LaSb5O12 in R-3m, #166, lanthanum-site scandium (Sc_La), substituted fraction x = 1/4 by PBEsol => unit-cell parameter a 7.314 Å, length of lattice vector c 16.34 Å, relative change in volume per atom -0.855 %
V2Au3 in P4/nmm, #129 by r2SCAN (remark: doubtful) => lowest optical phonon frequency at Γ (imaginary shown as negative) 49.87 cm^-1